Calculated properties

hybrid DFT (HSE06) predicts that trigonal Ga3B3As4P2 (P3m1, no. 156) (remark: doubtful: it includes the strain energy of another functional's geometry) has a ΔEf of -0.07 eV atom⁻¹.